Computed values

| formula | system | functional | computed minimum vertical band gap [eV] | lab value |
|---|---|---|---|---|
| cubic WO3 | +1.6% [001] uniaxial strain | PBE0@PBE | 3.758 | unstrained WO3 (P21/c): smallest direct gap 3.5 eV (direct optical gap, photoelectrochemical) |